1. aqueous [RuO2(C4H4O6)(H2O)], trigonal bipyramidal, triplet, ligand bound by 1 alcohol O and 1 carboxyl O, protonated at alcohol O and carboxyl O; ligand, in any protonation state: L-tartrate: B3LYP-D4/C-PCM with no outer waters distance from the most positive H to its bonded O atom 0.975 Å, ZPVE 326.1 kJ/mol, ruthenium coordination number (CN) 5
2. [Rh(C2H3O2)(H2O)5]2+ in water, octahedral, singlet, ligand bound by 1 carboxyl O; ligand, in any protonation state: acetate: B3LYP-D4/C-PCM with no outer waters distance from the most positive H to its bonded O atom 0.976 Å, ZPVE 474.1 kJ/mol, rhodium coordination number (CN) 6
3. aqueous-phase [Ta(C6H12NO3)(OH)2], distorted octahedral, singlet, ligand bound by 3 alcohol O and 1 amine N; ligand, in any protonation state: triethanolamine: B3LYP-D4/C-PCM with no outer waters distance from the most positive H to its bonded O atom 0.969 Å, ZPVE 565.5 kJ/mol, tantalum coordination number (CN) 6
4. aqueous [V(C4H4O6)(H2O)4]⁺, octahedral, triplet, ligand bound by 1 alcohol O and 1 carboxyl O, protonated at alcohol O and carboxyl O; ligand, in any protonation state: L-tartrate: B3LYP-D4/C-PCM with no outer waters distance from the most positive H to its bonded O atom 0.972 Å, ZPVE 507.6 kJ/mol, vanadium coordination number (CN) 6
5. aqueous [Co(C3H3O4)(H2O)5]²⁺, octahedral, singlet, ligand bound by 1 carboxyl O, protonated at carboxyl O; ligand, in any protonation state: malonate: B3LYP-D4/C-PCM with no outer waters distance from the most positive H to its bonded O atom 0.975 Å, ZPVE 520.0 kJ/mol, cobalt coordination number (CN) 6